gaseous Si(allyl)Me3, name: (allyl)trimethylsilane by G0W0@ωB97X-D3(BJ)//ωB97X-D3(BJ) (remark: not checked against measurements) => binding energy of the occupied level numbered 14 from the HOMO, degenerate sets counted once 21.7 eV, binding energy of the occupied level numbered 15 from the HOMO, degenerate sets counted once 22.0 eV, binding energy of the occupied level numbered 16 from the HOMO, degenerate sets counted once 23.0 eV, binding energy of the occupied level numbered 17 from the HOMO, degenerate sets counted once 24.8 eV
gaseous InCl(NMe2)2, name: chlorobis(dimethylamido)indium by G0W0@ωB97X-D3(BJ)//ωB97X-D3(BJ) (remark: not checked against measurements) => binding energy of the occupied level numbered 14 from the HOMO, degenerate sets counted once 19.9 eV, binding energy of the occupied level numbered 15 from the HOMO, degenerate sets counted once 22.8 eV, binding energy of the occupied level numbered 16 from the HOMO, degenerate sets counted once 23.6 eV, binding energy of the occupied level numbered 17 from the HOMO, degenerate sets counted once 24.7 eV, binding energy of the occupied level numbered 18 from the HOMO, degenerate sets counted once 25.1 eV, binding energy of the occupied level numbered 19 from the HOMO, degenerate sets counted once 27.5 eV